Compound & Space group & System & Functional & Result \\
\hline
LaSc$_3$Co$_4$Ge$_2$Si$_2$ & I4mm & -1% equibiaxial strain in (001) & SevenNet-0 (machine-learned potential) & energy relative to the unstrained cell 1.307 meV/atom; mean in-plane stress, positive in tension -1.201 GPa \\
BaCuAg2In & I4mm & -1.5% uniaxial strain along [001] & PET-OMat-S (machine-learned potential) & energy relative to the unstrained cell 0.491 meV/atom; uniaxial stress, positive in tension -0.416 GPa \\
CaYPd$_4$Si$_2$P$_2$ & P4mm & +3% axial strain in the [110] direction & PET-OMat-S (machine-learned potential) & energy relative to the unstrained cell 3.344 meV/atom; uniaxial stress, positive in tension 1.979 GPa \\
Zr$_3$NiO & Cmcm & +2.25% biaxial strain in (010), no Poisson relaxation & DFT-r2SCAN & energy relative to the unstrained cell 18.29 meV/atom; mean in-plane stress, positive in tension 7.785 GPa \\
Y$_6$As$_5$S & C2/m & +1% equibiaxial strain in (001) & SevenNet-0 (machine-learned potential) & energy relative to the unstrained cell 1.706 meV/atom; mean in-plane stress, positive in tension 1.109 GPa \\
SiTe & Cmc2$_1$ & +0.75% axial strain in the [001] direction & rev-vdW-DF2 & energy relative to the unstrained cell 0.324 meV/atom; uniaxial stress, positive in tension 0.654 GPa \\
LaAsO$_4$ & I4$_1$/amd & -3% equibiaxial strain in (001) & MACE-MPA-0+D3(BJ) (machine-learned potential) & energy relative to the unstrained cell 17.00 meV/atom; mean in-plane stress, positive in tension -6.289 GPa \\
Sc$_4$TeS$_2$ & Cmcm & +1.5% biaxial strain in (010), no Poisson relaxation & SevenNet-0 (machine-learned potential) & energy relative to the unstrained cell 4.981 meV/atom; mean in-plane stress, positive in tension 2.528 GPa \\
In$_2$Al$_4$PSb$_5$ & Cm & -2.4% equibiaxial strain in (001) & DFT-PBEsol & energy relative to the unstrained cell 12.36 meV/atom; mean in-plane stress, positive in tension -2.878 GPa \\
La$_4$Y$_3$AlO$_{12}$ & P$\bar{1}$ & -1.2% equibiaxial strain in (100) & DFT-r2SCAN & energy relative to the unstrained cell 3.166 meV/atom; mean in-plane stress, positive in tension -2.778 GPa \\
C54 TiGe$_2$ & Fddd & +1.5% axial strain in the [010] direction & PET-MAD-S 1.6 (machine-learned potential) & energy relative to the unstrained cell 1.824 meV/atom; uniaxial stress, positive in tension 2.372 GPa \\
rock-salt LuBi & Fm-3m & -1% uniaxial strain along [001] & PET-OMAD-S (machine-learned potential) & energy relative to the unstrained cell 1.037 meV/atom; uniaxial stress, positive in tension -1.124 GPa \\
CaK$_2$Se$_2$ & P$\bar{3}$m1 & +1.6% equibiaxial strain in (10$\bar{1}$0) & DFT-PBEsol & energy relative to the unstrained cell 1.150 meV/atom; mean in-plane stress, positive in tension 0.520 GPa \\
Mg$_2$CdSn$_3$O$_6$ & Cm & applied [100]–[010] shear of +4.5% & MACE-MPA-0+D3(BJ) (machine-learned potential) & energy relative to the unstrained cell 0.989 meV/atom; shear stress 0.400 GPa \\
Bi$_4$Te$_4$SeS & P2/m & -2.25% axial strain in the [010] direction & GFN1-xTB (tight binding) & energy relative to the unstrained cell 1.509 meV/atom; uniaxial stress, positive in tension -0.771 GPa \\
hexagonal-diamond Ge & P63/mmc & +4.5% biaxial strain in the (11-20) plane & PET-OMAD-S (machine-learned potential) & energy relative to the unstrained cell 36.23 meV/atom; mean in-plane stress, positive in tension 5.285 GPa \\